Calculated properties

| Crystal | Symmetry | Case | Method | Remark | Result | experiment |
|---|---|---|---|---|---|---|
| ordered Zn$_{0.5}$Cd$_{0.5}$O | P4/mmm | +2.4% [001] uniaxial strain | vdW-DF2 | - | volume 13 Å³/atom | - |
| WPtAu | I4mm | on the lattice of WPtNi | r2SCAN meta-GGA | - | average distance from each atom to its closest neighbor 2.631 Å; average distance from the Au site to its 12 nearest neighbors 2.714 Å | - |
| NbS$_2$ | R$\bar{3}$m | -0.5% (0001) biaxial strain | rVV10 | - | lowest q = 0 optical phonon frequency ν$_{opt}$ (minus sign if imaginary) 205.3 cm⁻¹ | - |
| Hf$_8$Rh$_2$AgAu | I4/mmm | - | TM | - | volume 19 Å³/atom | - |
| Sc$_3$PtGa$_3$Si$_2$ | P$\bar{6}$2m | - | DFT (PBEsol) | - | volume 17 Å³/atom | - |
| VMoPt4 | Pmmm | - | HISS | - | density of states within about 0.4 eV of the Fermi energy 0.423 states/eV per atom | - |
| ordered CdBr$_{1.5}$Cl$_{1.5}$ | C2 | - | GW (G0W0 from HSE06) | - | theoretical bandgap 5.7 eV | - |
| LaYMo$_2$B$_2$N$_2$ | P4mm | - | DFT (PBEsol) | - | lowest q = 0 optical phonon frequency ν$_{opt}$ (minus sign if imaginary) 117.8 cm⁻¹; phonon-limited basal-plane resistivity at 300 K 11.93 uOhm cm; phonon-limited resistivity along the c axis at 300 K 33.67 uOhm cm; electron-phonon coupling parameter 0.358; electron mean free path at 300 K 11.96 nm | - |
| Sr$_2$TeH$_2$ | I4/mmm | - | PET-MAD-S 1.6+D3(BJ) (machine-learned potential) | without LO-TO splitting | highest optical phonon frequency at Γ 951 cm⁻¹ | - |
| anti-rutile Ti$_2$N | - | - | DFT-LDA | - | density of states within about 0.4 eV of the Fermi energy 0.533 states/eV per atom | - |
| Ir$_2$CuAl$_4$ | R$\bar{3}$m | shear strain of +0.75% between the [1$\bar{1}$00] and [11$\bar{2}$0] directions | r2SCAN meta-GGA | - | lowest q = 0 optical phonon frequency ν$_{opt}$ (minus sign if imaginary) 73.77 cm⁻¹ | - |
| Hf2InGa | P4/mmm | - | WC | - | K$_0$ 118 GPa | - |
| LaYPtRh | Amm2 | - | AM05 | - | theoretical bandgap 0.0 eV | - |
| CuGeF$_6$ | P$\bar{1}$ | -1% (001) biaxial strain | r2SCAN meta-GGA | - | largest on-site spin moment 0.818 μ_B; strain energy 0.356 meV atom⁻¹; average of the two in-plane principal stresses (tension taken as positive) -0.521 GPa | - |
| V$_8$NiPd$_3$ | C2/m | - | DFT (PBEsol) | - | theoretical bandgap 0.0 eV | - |
| RhPdCuAl | F$\bar{4}$3m | under an applied pressure of 6 GPa | HSE06 hybrid DFT | - | density of states within about 0.2 eV of the Fermi energy 0.160 states/eV per atom; mean carrier speed at the Fermi energy 10.13 10⁵ m/s | - |
| ordered In$_{0.6}$Al$_{0.4}$P$_{0.8}$Sb$_{0.2}$ | R3m | +3% (0001) biaxial strain | DFT (PBEsol) | - | density of states within about 0.2 eV of the Fermi energy 0.034 states/eV per atom; strain energy 17.02 meV atom⁻¹; average of the two in-plane principal stresses (tension taken as positive) 3.572 GPa | - |
| CsAuS$_2$ | P4/mbm | - | r2SCAN meta-GGA | - | directional harmonic mean hole mass ⟨1/m$_h$*⟩⁻¹ 1.176 m₀ | - |
| NaLi2ScP2 | P-3m1 | - | HSE06 hybrid DFT | - | lattice parameter a 7.019 Å; length of lattice vector b 4.052 Å; c-axis length 7.051 Å; density 2.381 g cm⁻³; average distance from each atom to its closest neighbor 2.521 Å; average nearest-neighbor distance around Sc (CN = 6) 2.780 Å | - |
| Ti$_3$NiRh$_2$ | P4/mmm | - | DFT (PBEsol) | - | K$_0$ 198 GPa | - |
| Ba$_2$MgTe$_2$F$_2$ | P$\bar{4}$m2 | - | HLE17 | doubtful | directional harmonic mean hole mass ⟨1/m$_h$*⟩⁻¹ 1.484 m₀ | - |
| ordered MgZnSn$_{0.5}$Si$_{0.5}$O$_4$ | C2/m | - | r2SCAN meta-GGA | without LO-TO splitting | highest optical phonon frequency at Γ 711 cm⁻¹ | - |
| BAl4As4Sb | I-4m2 | - | HSE06 hybrid DFT | - | theoretical minimum direct band gap 1.101 eV | - |
| TaGa$_2$Al | I4/mmm | - | PET-OMat-S (machine-learned potential) | - | elastic stiffness c44 84.18 GPa; VRH Poisson's ratio 0.234; longitudinal wave speed c$_L$ in a polycrystal 5.162 km s⁻¹; S-wave velocity of the polycrystalline material 3.042 km s⁻¹; Θ$_D$ (elastic) 399.0 K | - |
| bcc Nb | - | ε$_{biax}$ = +2% in the (001) plane, all other strains zero | DFT (PBEsol) | - | ρλ perpendicular to the c-axis 3.985 10⁻¹⁶ Ω m²; bulk resistivity × MFP, c direction 3.887 10⁻¹⁶ Ω m²; strain energy 17.10 meV atom⁻¹; average of the two in-plane principal stresses (tension taken as positive) 7.273 GPa | - |
| ε-Mn$_4$N | - | under an applied pressure of 3 GPa | mBEEF | - | total magnetic moment per atom 2.8 μB per atom | Mn4N (ε, Pm-3m) at ambient pressure: saturation moment per atom 0.234 μB (77 K) |
| Al$_2$B$_3$As$_3$Sb$_2$ | Imm2 | - | r2SCAN meta-GGA | - | lattice parameter a 3.706 Å; length of lattice vector b 3.758 Å; c-axis length 27.54 Å; density 4.803 g cm⁻³; average distance from each atom to its closest neighbor 2.247 Å; shortest Al nearest-neighbour distance 2.411 Å | - |
| AgAuCaGeTe$_4$ | I$\bar{4}$ | - | r2SCAN meta-GGA | - | volume 34 Å³/atom | - |
| Sc$_4$Bi$_3$SbSe$_4$ | I4mm | - | r2SCAN meta-GGA | - | volume 25 Å³/atom | - |
| MoN2 | P63/mmc | +2.4% uniaxial strain along [11-20] | AM05 | - | theoretical bandgap 0.9 eV | - |
| Pt$_2$Ga$_2$Al | P$\bar{3}$m1 | - | HSE06 hybrid DFT | doubtful: it includes the strain energy of another functional's geometry | ΔH$_f$ -0.9 eV per atom | - |
| InAl3N4 | R3m | +3.6% biaxial strain in the (0001) plane, other dimensions held | DD-r2SCANH | - | theoretical bandgap 2.9 eV | - |